amorphous HfO2 with 6.7 OH per nm², (cyclopentadienyl)tris(dimethylamido)hafnium adsorbed on a full inhibitor layer of (dimethylamino)trimethylsilane (bound by SiMe3(NMe2) + H* → SiC3H9* + C2H7N; 2.5 per nm²), 1.19 nm² cell by rev-vdW-DF2//r²SCAN+rVV10 (remark: not checked against measurements; one patch of a glass that a learned potential made) -> non-dissociative adsorption energy (negative if bound) -0.72 eV
a-Si3N4 with 4.3 NH2/nm² and 4.3 NH/nm², (tert-butyl)phosphine adsorbed, simulation cell cross-section 1.16 nm² by rev-vdW-DF2//r²SCAN+rVV10 (remark: not checked against measurements; one patch of a glass that a learned potential made; the slab has a lower form) -> non-dissociative adsorption energy (negative if bound) -0.47 eV
methylated amorphous SiO2 (a model of SiOCH), with 2.8 Si-CH3 and 1.4 OH per nm², tricarbonyl(2,3-dimethylbutadiene)ruthenium adsorbed, 1.45 nm² cell by ωB97M-V//r²SCAN+rVV10 (remark: not checked against measurements; one patch of a glass that a learned potential made; the slab may have a lower form) -> non-dissociative adsorption energy (negative if bound) -0.72 eV
bare W(110), MoCl5 adsorbed on a full inhibitor layer of pyridine (bound by pyridine → C5H4N* + ½ H2; 4.7 per nm²), less one molecule per cell,, 1.48 nm² cell by r²SCAN+rVV10 (remark: not checked against measurements; the inhibitors move aside, over an unknown barrier) -> non-dissociative adsorption energy (negative if bound) -4.80 eV
amorphous Al2O3 with 7.2 OH per nm², SnCl4 adsorbed, 1.11 nm² cell by r²SCAN+rVV10 (remark: not checked against measurements; one patch of a glass that a learned potential made; the slab has a lower form) -> non-dissociative adsorption energy (negative if bound) -1.61 eV
Ru(0001) (clean surface), bis(ethylcyclopentadienyl)ruthenium adsorbed on a full inhibitor layer of ethanethiol (bound by EtSH → C2H5S* + ½ H2; 6.3 per nm²), less one molecule per cell,, simulation cell cross-section 1.57 nm² by rev-vdW-DF2//r²SCAN+rVV10 (remark: not checked against measurements) -> non-dissociative adsorption energy (negative if bound) -0.53 eV
bare TiN(100) surface, tetrakis(dimethylamido)hafnium adsorbed on a full inhibitor layer of butanal (bound by butanal → C4H7O* + ½ H2; 5.6 per nm²), simulation cell cross-section 1.78 nm² by rev-vdW-DF2//r²SCAN+rVV10 (remark: not checked against measurements) -> non-dissociative adsorption energy (negative if bound) -0.60 eV
Cu(111) (clean surface), phenylphosphonic acid adsorbed, simulation cell cross-section 0.88 nm² by RPBE//r²SCAN+rVV10 (remark: not checked against measurements) -> non-dissociative adsorption energy (negative if bound) 0.47 eV
Mo(110) (clean surface), MoO2Cl2 adsorbed on a full inhibitor layer of ethanethiol (bound by EtSH → C2H5S* + ½ H2; 5.9 per nm²), less one molecule per cell,, simulation cell cross-section 1.54 nm² by rev-vdW-DF2//r²SCAN+rVV10 (remark: not checked against measurements; it binds more strongly between the inhibitors; the adsorbed precursor is ionized, so this holds only at about one per cell) -> non-dissociative adsorption energy (negative if bound) -0.89 eV